crystal & space group & method & result \\
\hline
BaMn2NAs & I4mm, No. 107 & DFT (PBEsol) & elastic modulus C13 56.09 GPa; elastic modulus C33 143.1 GPa; elastic modulus C44 24.04 GPa; largest local spin magnetic moment μ_spin 1.284 μ_B; Poisson's ratio (Voigt–Reuss–Hill average) 0.315; longitudinal acoustic velocity (polycrystalline average) 4.730 km/s \\
Ta5WCN5 & P3m1 & HSE06 hybrid DFT & theoretical bandgap 0.0 eV \\